Calculated properties

Task: estimate the PBEsol result for SrCaTiSnO6 in I-4 (remark: doubtful).
Answer: hole effective mass m<sub>h</sub>* harmonically averaged over directions 2.181 m_0

Task: estimate the rev-vdW-DF2 result for a two-dimensional crystal of BiSb<sub>5</sub>Te<sub>9</sub> in Cm (2 ML).
Answer: hole effective mass m<sub>h</sub>* harmonically averaged over directions 0.210 m_0

Task: estimate the PBE result for SnPbSi<sub>2</sub>O<sub>8</sub> in Pm.
Answer: hole effective mass m<sub>h</sub>* harmonically averaged over directions 2.639 m_0

Task: estimate the PBE+D3(BJ) result for a two-dimensional crystal of SnSSe in P2/m (1L nanosheet).
Answer: hole effective mass m<sub>h</sub>* harmonically averaged over directions 0.401 m_0

Q: What does r2SCAN give for Cs<sub>3</sub>RbF<sub>4</sub> in Pm-3m?
A: The hole effective mass m<sub>h</sub>* harmonically averaged over directions is 1.883 m_0, the G<sub>H</sub> is 11.18 GPa, the aggregate Young's modulus Y (VRH) is 29.42 GPa, the highest zone-center phonon frequency of the computed cell is 152.5 1/cm, the ΔH<sub>mix</sub> relative to RbF (Fm-3m) and CsF (Fm-3m) is 12.31 meV per atom and the polycrystalline Poisson's ratio ν (Hill average) is 0.315.

Q: What does PBE give for BiSi2TaO8 in I-4m2?
A: The hole effective mass m<sub>h</sub>* harmonically averaged over directions is 0.595 m_0, the G<sub>H</sub> is 76.55 GPa, the aggregate Young's modulus Y (VRH) is 202.0 GPa, the stiffness matrix element C11 is 338.7 GPa and the stiffness matrix element C12 is 51.38 GPa.

Q: What does PBEsol give for Pb<sub>6</sub>Se<sub>2</sub>STe<sub>3</sub> in Cm (remark: doubtful)?
A: The hole effective mass m<sub>h</sub>* harmonically averaged over directions is 0.106 m_0.

Task: estimate the PBEsol result for Na<sub>3</sub>AuO in Pm-3m.
Answer: hole effective mass m<sub>h</sub>* harmonically averaged over directions 0.611 m_0